single Ge-for-Si substitution 3.3 Å under the mixed Ni–Si termination of NiSi(010), unit cell with b < a < c by BEEF-vdW on rescaled rev-vdW-DF2 geometries (remark: the same calculation in rev-vdW-DF2 missed its lab check on pure metals) => substitution energy (Ge taken from solid Ge, Si returned to solid Si) 0.51 eV, segregation energy (from the like site 5.0 Å deep, negative if this site is favored) -0.02 eV
vitreous Hf2Si2O5N2, reaction Si-N + H2O → Si-OH + H-N of one molecule with one Si-N bond, single site selected for low E_TS, d(Si–N) = 1.69 Å, attacked Si bonded to 3 O + 1 N, leaving N to 1 Si + 3 Hf at θ = 95°, 97°, 138° from this bond by r2SCAN+rVV10 (remark: a learned potential made the glass; other bonds change too; the attacked bond doesn't fully break) => zero-point correction to the transition-state energy (relative to the free gas and the empty glass) -0.01 eV, zero-point correction to the reaction energy (from the free gas and the empty glass) 0.11 eV
cubic HfRuSb (hafnium ruthenium antimonide) (F-43m, #216), r2SCAN-relaxed structure by PBEsol + Boltzmann transport with a constant mean free path (remark: the same calculation in r2SCAN missed its lab check) => apparent carrier density from the size of the mean Hall coefficient at 295 K 2.80 ×10²² cm⁻³, Hall mobility at 295 K per nm of mean free path 2.14 cm²/(V s)
(111)-oriented Cu2O with a clean surface, reaction Cu* + TiCl4(g) → [1 Ti in Cu's place, with 3 Cl adsorbed]* + CuCl(g) at a top Cu atom (originally bonded to 1 O), 1.24 nm² slab cell by rev-vdW-DF2//r2SCAN+rVV10 (remark: not checked against measurements; a state may be metastable) => reaction energy of the conversion -1.14 eV
[AlMe2(OiPr)]2 adsorbed on α-cristobalite SiO2(101) with 4.9 single silanols per nm², coverage 0.61 × 10¹⁴ cm⁻², molecular state by ωB97M-V//r2SCAN+rVV10 (remark: the same calculation in r2SCAN+rVV10 missed its lab check) => adsorption energy (negative if bound) -0.97 eV
stack of Al2O3 on As-terminated GaAs(001), interface 2, the lower As-terminated (001) face of GaAs against Al2O3 by r²SCAN (remark: one small model of the interface; the same calculation in HSE06 missed its lab check) => valence band offset (VBM of GaAs less that of amorphous Al2O3) 3.05 eV, conduction band offset (CBM of amorphous Al2O3 less that of GaAs) 0.47 eV
gaseous WF3Cl, name: chlorotrifluorotungsten by ωB97M-V//ωB97X-D3(BJ) (remark: not checked against measurements; spin-contaminated) => anion vertical detachment energy 2.72 eV
orthorhombic Pca2₁ ZrO2, (101) epitaxial film, in-plane biaxial strain -1% by r2SCAN+rVV10 => volume per cation site 33.51 Å³, mean polar displacement of the anions from their fluorite sites 0.298 Å, mean in-plane stress (positive if tensile) -3.9 GPa
scission of surface-bound CHCC into surface-bound CH and C2 on Cu(111) by optB88-vdW//rev-vdW-DF2 (remark: not checked against measurements) => reaction energy (each species adsorbed separately) 1.08 eV
gaseous SbH2Cl, name: chlorodihydridoantimony by ωB97M-V//ωB97X-D3(BJ) (remark: not checked against measurements) => vertical ionization energy 9.96 eV, adiabatic ionization energy (the cation is rearranged) 9.10 eV, vertical electron affinity 0.04 eV, adiabatic electron affinity 0.95 eV, anion vertical detachment energy 1.99 eV
amorphous oxide with a metal composition of In:Ga:Zn = 2:1:2, Zn atom (bonded to 4 O; 3.48 Å from the defect) at an O vacancy (charge +2; the missing O was bonded to 1 In, 1 Ga and 1 Zn; nearest metals Zn at 2.3 Å, Ga at 2.7 Å, In at 3.0 Å, In at 3.1 Å and Ga at 3.4 Å) by r²SCAN (remark: such values missed their lab check; a learned potential made the glass) => quadrupole coupling C_Q of ⁶⁷Zn -23.5 MHz, field-gradient asymmetry η 0.21
cubic Mo3Al2C (molybdenum aluminum carbide) (P4_132, #213), r2SCAN-relaxed structure by PBEsol + Boltzmann transport with a constant mean free path (remark: the same calculation in r2SCAN missed its lab check) => ordinary weak-field Hall coefficient at 295 K (negative if electron-like) 7.20 ×10⁻¹⁰ m³/C
anatase TiO2(101) after O-to-Br exchange of 5.2 O atoms/nm² (2 Br per O removed), starting from the clean surface, reaction O(surface) + Br2(g) → 2 Br(surface) + 1/2 O2(g), 1.16 nm² slab cell by r2SCAN+rVV10 (remark: not checked against measurements; a rebuilt layer, which a real surface needn't reach) => mean reaction energy (from zero up to this coverage) 0.91 eV
(CH2SiH3)2 → SiH3CH2CH2 + SiH3 (gas phase), parent molecule: 1,4-disilabutane by PBE0-D3(BJ)//ωB97X-D3(BJ) (remark: not checked against measurements) => bond dissociation energy at 0 K 3.35 eV
diamond cubic Si (Fd-3m), S on Si's site next to interstitial H, net spin 0 μB at charge +1 and 1 μB at charge 0 by DD-r2SCAN (remark: depends on the cell's size) => transition level above valence band (+1/0) 1.04 eV, transition level below conduction band (+1/0) 0.11 eV
single Ni atom on freestanding 1H-NbS2 monolayer with one S vacancy in the top S layer, adsorbed from above, 47-atom sheet supercell by rev-vdW-DF2 => work function (on the atom's side) 5.98 eV
amorphous oxide of In and Zn in the atomic ratio 1:1, O atom (bonded to 2 In and 2 Zn; 3.71 Å from the defect) at an O vacancy (charge 0; the missing O was bonded to 2 In and 1 Zn; nearest metals In at 1.7 Å, Zn at 1.7 Å, In at 1.8 Å, Zn at 3.4 Å and Zn at 3.5 Å) by r²SCAN (remark: not checked against measurements; a learned potential made the glass; with the core hole its sign may differ) => initial-state O 1s binding-energy shift (relative to its element's mean in the defect-free film) 0.07 eV, initial-state O 1s binding-energy shift (relative to the same atom without the defect) -0.07 eV
rhombohedral indium gallium zinc oxide (R3m, #160), beryllium-on-indium substitution, ordered model, q = -1, Be relaxed off-site, without phonon–carrier scattering, n_def = 1×10²⁰ cm⁻³, T = 300 K, BTE-RTA by r2SCAN + T-matrix and Boltzmann transport (remark: this method missed its lab check on dopants that give free carriers; the defect's scattering is probably a little low; the real, disordered material conducts heat much less well) => phonon frequency (below which 50% of the heat is carried) 1.4 THz, phonon mean free path (below which 50% of the heat is carried) 250 nm
amorphous Al2O3 with 7.2 OH per nm², reaction CH3S* + H* → MeSH at a full inhibitor layer of methanethiol (bound by MeSH + OH* → CH3S* + H2O; 4.5 per nm²), 1.11 nm² cell by transition-state theory on ωB97M-V//r2SCAN+rVV10 (remark: r2SCAN+rVV10 missed its lab check on layers' densities and losses; an unconfirmed saddle; one patch of a glass that a learned potential made; the slab has a lower form; with estimated vibrations) => Arrhenius activation energy of the forward reaction (250 °C) 1.11 eV, log10 of the rate constant of the forward reaction in s⁻¹ (250 °C) 2.8, log10 of the reverse rate constant in s⁻¹ (250 °C) 10.0
splitting of Al(CH3)3F* into Al(CH3)2F* and CH3* on Al-terminated γ-TiAl(110) by RPBE//rev-vdW-DF2 (remark: this method puts whole depositions too far uphill) => reaction energy (each species adsorbed separately) -0.21 eV
Cl on O's site in amorphous In-Ga-Zn oxide (In:Ga:Zn = 1:2:1), at an O site originally bonded to Ga at 1.84 Å, Ga at 1.93 Å, In at 2.10 Å, Zn at 2.30 Å by HSE06 (relaxed in HSE06) (remark: a learned potential made the glass; not checked against measurements; one site in one model; includes a lasting rearrangement of the glass) => reaction energy of filling the O vacancy (negative if favourable) (from ½Cl2, charge 0 when empty and +1 when filled, Fermi level at the conduction band minimum) -0.84 eV, reaction energy of filling the O vacancy (negative if favourable) (from ½Cl2, charge +2 when empty and +1 when filled, Fermi level at the conduction band minimum) -1.64 eV
rhombohedral lithium niobate (R3c, #161), LiNbO3-type, uniaxial compression along [10-10], other stress components relaxed by r²SCAN (remark: past the first instability in r2SCAN) => transverse strain (perpendicular to the load and to [-12-10], at 18% compressive strain) 6.2 %, transverse strain (perpendicular to the load and to [-12-10], at 20% compressive strain) 7.0 %, transverse strain (perpendicular to the load and to [-12-10], at 21% compressive strain) 7.5 %, transverse strain (perpendicular to the load and to [-12-10], at 22% compressive strain) 8.1 %
bare monoclinic HfO2(-111), Cl atom (in Cl4Si2; bonded to Si; one of 2 alike) of reacted Si2Cl6 (split into Cl4Si2 (on Hf and O) and 2 × Cl (on Hf)), coverage 0.76 per nm² by r2SCAN on r2SCAN+rVV10 geometries (remark: other products may be lower) => Bader charge of Cl (ground state) -0.73 e, Bader charge of Cl (with the core hole, counting its charge) 0.03 e, adsorbate's gain of Bader electrons with the core hole (which overstates the charge transfer) 0.17
bond cleavage in isolated SnCl2(NH2)2⁻ giving SnCl2(NH2)⁻ + NH2 by ωB97M-V//ωB97X-D3(BJ) (remark: not checked against measurements) => dissociation energy at 0 K 1.20 eV